Computed values

## InPd in P6/mmm
DFT-PBEsol results
volume: 19.9 Å^3/atom